Calculated properties

Cs2PbCl2Br2 (space group I4/mmm) | HSE | computed band gap: 3.3 eV
tetragonal PH₄I (space group P4/nmm, No. 129), two-dimensional crystal, 1 layer | HSE06+D3 | computed band gap: 4.9 eV
tetragonal RuPt₂ (space group I4/mmm, No. 139) | HSE | computed band gap: 0.0 eV
monoclinic SrZn₃ (space group C2/m, No. 12), (100) surface, 10.6 Å film | GGA-PBEsol | computed band gap: 0.0 eV
tetragonal FePtNi₂ (space group I-4m2, No. 119), (100) surface, 7.3 Å film | HSE | computed band gap: 0.0 eV
orthorhombic Sr₃In₂Sn₂ (space group Immm, No. 71) | SG4 | computed band gap: 0.0 eV
monoclinic Ca₂V₃O₈ (space group C2/m, No. 12) | HSE | computed band gap: 2.5 eV
orthorhombic AuAsS (space group Pca2₁, No. 29) | HSE06+D3 | computed band gap: 1.0 eV
rhombohedral Zr₂Pt₂GeSi (space group R3m, No. 160) | PBE0 | computed band gap: 2.3 eV
Mn2GeI6 (space group P-31m) | DFT-LDA (remark: not the ground state) | computed band gap: 1.5 eV
monoclinic La₅Ag₄ (space group C2/m, No. 12) | HSE | computed band gap: 0.0 eV
tetragonal La₂Sc₂Ge₂N (space group I4/mmm, No. 139), (100) surface, 6.5 Å film | GGA-PBEsol | computed band gap: 0.0 eV